{"formula": "SnSSe", "case": "atomically thin sheet, two layers, parallel, Se over Sn", "xc": "GLLB-SC", "calculated E_gap [eV]": 1.47}
{"formula": "In2Al2SbAsP2", "sg": "No. 25", "case": "2 + 2 superlattice", "xc": "HSE06@PBE", "calculated E_gap [eV]": 0.95}
{"formula": "WMo2", "sg": "No. 69", "xc": "rVV10", "calculated E_gap [eV]": 0.00}
{"formula": "ZrGeSi", "sg": "No. 43", "xc": "MS2", "calculated E_gap [eV]": 0.00}
{"formula": "B2S2Te", "case": "atomically thin sheet, two layers, turned 180°, S over B", "xc": "revPBE+D3(BJ)", "calculated E_gap [eV]": 0.00}
{"formula": "Al4SbAsBi2", "sg": "No. 115", "case": "3 + 3 superlattice", "xc": "r2SCAN+D3(BJ)", "calculated E_gap [eV]": 0.68}
{"formula": "Pb2Cd2Se2TeS", "sg": "No. 6", "case": "1 + 1 superlattice", "xc": "r²SCAN", "calculated E_gap [eV]": 0.64}
{"formula": "AuPd2", "sg": "No. 164", "xc": "GGA-PBE", "calculated E_gap [eV]": 0.00}
{"formula": "InS", "case": "atomically thin sheet, two layers, turned 180°, S over In", "xc": "vdW-DF-cx", "calculated E_gap [eV]": 1.43}
{"formula": "cubic LaAlO3", "xc": "GGA-PBEsol", "calculated E_gap [eV]": 3.43, "experimental value": "LaAlO3 (perovskite): band gap 5.6 eV (d-state bandgap)"}
{"formula": "ordered In0.5Ga0.5Te", "case": "atomically thin sheet, two layers, turned 180°, Te over Ga", "xc": "PBE+D4", "calculated E_gap [eV]": 0.81}
{"formula": "Fe2CoPt3NiRh", "sg": "Pmm2", "case": "1 + 1 superlattice", "xc": "GGA-PBE", "calculated E_gap [eV]": 0.00}
{"formula": "MnFe2Co", "sg": "No. 47", "xc": "MS2", "calculated E_gap [eV]": 0.00}
{"formula": "Ag2YInTe4", "sg": "No. 17", "case": "2 + 2 superlattice", "xc": "HSE06@PBE", "calculated E_gap [eV]": 1.60}
{"formula": "CdHgS2", "sg": "Pmc21", "case": "1 + 1 superlattice", "xc": "r²SCAN", "calculated E_gap [eV]": 0.68}
{"formula": "Cs2AgAuO2", "sg": "No. 12", "case": "1 + 1 superlattice", "xc": "HSE06@PBE", "calculated E_gap [eV]": 2.45}
{"formula": "MoB2", "sg": "No. 194", "xc": "PW91", "calculated E_gap [eV]": 0.00, "experimental value": "MoB2 (phase not stated): band gap 0 eV (a metal, no gap)"}
{"formula": "WSeTe", "case": "atomically thin sheet, two layers, turned 180°, Se over Te", "xc": "optB86b-vdW", "calculated E_gap [eV]": 0.83}
{"formula": "Li2TaNbO6", "sg": "R3", "case": "2 + 2 superlattice", "xc": "HSE06@PBE", "calculated E_gap [eV]": 5.45}
{"formula": "YScO3", "sg": "P3m1", "case": "1 + 1 superlattice", "xc": "r²SCAN", "calculated E_gap [eV]": 4.18, "experimental value": "YScO3 (phase not stated): band gap 5.8 eV (film, co-sputtered on Ge)"}
{"formula": "rock salt AgCl", "sg": "No. 225", "xc": "GW (G0W0 from PBE)", "calculated E_gap [eV]": 2.14, "experimental value": "band gap 3.2 eV (298 K)"}
{"formula": "In3GaAl2As6", "sg": "No. 115", "xc": "WC", "calculated E_gap [eV]": 0.33}
{"formula": "Th2Sn3Bi3", "sg": "R-3m", "case": "2 + 2 superlattice", "xc": "r²SCAN", "calculated E_gap [eV]": 0.00}
{"formula": "InGaSTe", "case": "atomically thin sheet", "xc": "LDA", "calculated E_gap [eV]": 1.41}